Computed values

formula & symmetry & system & functional & remark & result & experiment \\
\hline
BaNb5O8(100) surface & P4/m, no. 83 & - & DFT-r2SCAN & - & surface energy σ 1.07 J/m^2 & - \\
Sc2GaSn3 & I41/amd & - & Eliashberg theory (on r²SCAN's linear response, with PBEsol's spin-orbit correction) & - & γ (r2SCAN, with SOC correction if any) 9.04 mJ/(mol K²); anisotropic Eliashberg T_c (r2SCAN, with any spin-orbit correction) 0.7 K; electron-phonon interaction constant λ 0.46; r2SCAN superconducting transition temperature from isotropic Eliashberg theory including any spin-orbit correction 0.6 K; clean-limit λ_L (r2SCAN, SOC-corrected where applicable) 53 nm; ξ_0 (clean limit, r2SCAN + any SOC correction) 967 nm & - \\
Fe3CoAl4 & P4/mmm & (104) surface & DFT-r2SCAN & - & surface energy σ 2.09 J/m^2 & - \\
skutterudite CoAs3 & Im-3 & - & DFT-r2SCAN & - & bulk modulus 124 GPa & bulk modulus = 101 GPa (skutterudite) \\
TbFeB & Pnma, no. 62 & - & DFT-r2SCAN & - & V/N 15.5 Å³/atom & - \\
YMo2SbO9 & C2/c, no. 15 & - & r²SCAN+rVV10 & - & electron density-of-states effective mass 3.32 m0; DOS effective mass m_d* for holes 9.96 m0; minimum energy separation to the next conduction band for states near the CBM 0.03 eV; electron effective mass in the lightest direction 1.89 m0; m*_e along the heaviest axis 3.71 m0; energy separation between the CBM and the opposite-spin conduction band edge 0.00 eV & - \\
Mn6CoOs & Cmmm & - & DFT-r2SCAN & - & bulk modulus 123 GPa & - \\
KNbWO6 & Ima2, no. 46 & - & G0W0@r²SCAN & - & calculated difference between the direct and fundamental G0W0 band gaps without excitonic effects 0.00 eV & - \\
CdCN2 & R-3m, no. 166 & - & AMSET without the carriers' screening of phonons (r²SCAN's bands fitted to HSE06's, with spin-orbit coupling) & - & relative contribution of polar optical phonons to hole scattering in the pure crystal at 900 K 97 %; AMSET p-type PF_best/PF_worst at 900 K and the optimal doping for the best axis 1.8; peak thermoelectric power factor (PF) for holes along the most favorable axis calculated with AMSET at 900 K 22.3 μW/(cm K²); AMSET electrical conductivity at 900 K for a hole concentration of 10¹⁹ cm⁻³ 3 S/cm; hole mobility at p = 10¹⁹ cm⁻³ and 900 K (AMSET) 2 cm²/(V s) & - \\
Sc4ZnS2 & I4/mmm & - & DFT-r2SCAN & - & bulk modulus 86 GPa & - \\
Ba2PdGa7(113) surface & P4mm, no. 99 & - & DFT-r2SCAN & - & surface energy σ 0.81 J/m^2 & - \\
Ga2Si2O7 & C2/c, no. 15 & - & DFT-HSE06 & - & calculated band gap 5.98 eV & - \\
B20 PdGa & - & - & isotropic Eliashberg theory in r²SCAN & - & superconducting T_c within the isotropic approximation to Eliashberg theory 0.0 K & - \\
MgGa2SnN4 & I-42m, no. 121 & - & a calculation of effective masses (r²SCAN on HSE06's structure, without spin-orbit coupling) & - & energy separation between the CBM and the opposite-spin conduction band edge 0.00 eV; CB to CB+1 separation ΔE at the CBM k-point 1.97 eV; smallest energy separation to the next band among states near the valence band maximum 0.00 eV; effective hole mass m_h* along the direction of smallest mass 1.14 m0; largest principal effective mass of holes 1.17 m0; splitting between the spin-up and spin-down valence band maxima 0.00 eV & - \\
AgCuZnGeTe4 & I-4, no. 82 & - & DFT-HSE06 & - & V/N 29.1 Å³/atom & - \\
Sr2Rh4PtB4(010) surface & Fmmm, no. 69 & - & DFT-r2SCAN & - & surface energy σ 1.32 J/m^2 & - \\
KBaYB6O12 & R3, no. 146 & - & DFT-r2SCAN & - & bulk modulus 49 GPa & - \\
AgGaTeSe(011) surface & I2_12_12_1, no. 24 & - & r²SCAN+rVV10 & - & surface energy σ 0.42 J/m^2 & - \\
Sr4LaTe5 & I4/mmm & - & r²SCAN+rVV10 & - & V/N 36.1 Å³/atom & - \\
Mg4ZnS5 & R3m & - & Boltzmann equation in r²SCAN+rVV10 & - & off-diagonal fraction κ_OD/κ_L at 300 K (BTE, r2SCAN) 1.37 %; ratio of maximum to minimum directional lattice thermal conductivity at 300 K from the Boltzmann transport equation with the r2SCAN functional 1.91; lattice thermal conductivity along the least conductive direction at 300 K (BTE, r2SCAN) 10.66 W m⁻¹ K⁻¹; average frequency-normalised phonon linewidth at 300 K (Boltzmann transport, r2SCAN) 0.93 %; r²SCAN+rVV10 κ_l,avg at T = 300 K 17.1 W m⁻¹ K⁻¹ & - \\
zavaritskite (BiOF) & P4/nmm, no. 129 & gap: HSE06, wavelength: 589, thickness: 500 & r²SCAN with spin-orbit coupling, by independent particles and with the shift to HSE06's gap, where absorption reaches 1 per μm & 0.53 eV above the gap & absorption onset (α = 1 μm⁻¹) with SOC 4.57 eV & - \\
AgHg2GaSe4 & I-42m & (001) surface & DFT-r2SCAN & - & ionisation energy 5.47 eV & - \\
Pd5ZnP(111) surface & P4/mmm, no. 123 & - & DFT-r2SCAN & - & surface energy σ 1.53 J/m^2 & - \\
V6C2N & P-31m & - & DFT-r2SCAN & - & ΔH_f -0.75 eV/atom & - \\
ZnBe2Te3 & Cc, no. 9 & - & strained cells' stresses (r²SCAN+rVV10) & - & longitudinal elastic constant c_l (input to AMSET) 105 GPa & - \\
YZrFe4 & F-43m & - & r²SCAN, quasi-harmonic to first order & - & direction-averaged linear expansion coefficient α_L(300 K) computed with the r2SCAN functional 9.3 ppm/°C; r2SCAN average linear TEC in the range 300–1000 K 9.8 ppm/°C; r2SCAN-calculated mean Grüneisen constant at 300 K 1.32; constant-volume thermal pressure coefficient at 300 K from the r2SCAN functional 3.26 MPa/K & - \\
zincblende InAs & - & - & DFT-r2SCAN & - & magnetic moment 0.00 μB per atom & - \\
ThNBr & P4/nmm, no. 129 & - & DFT-r2SCAN & - & magnetic moment 0.00 μB per atom & - \\
TaMn2Pd9 & P4/mmm, no. 123 & - & r²SCAN, with independent particles & - & extinction coefficient κ of the film at a wavelength of 365 nm 3.41; n (film, λ = 365 nm) 2.40 & - \\
BaSmCuS3(011) surface & Cmcm, no. 63 & - & DFT-r2SCAN & - & surface energy σ 0.57 J/m^2 & - \\
Al2S3 & R-3c, no. 167 & - & DFT-r2SCAN & - & V/N 17.2 Å³/atom & - \\
chalcopyrite ZnGeP2 & - & - & perturbation theory (r²SCAN) & - & clamped-ion permittivity ε_∞ used for AMSET transport calculations 10.6 & - \\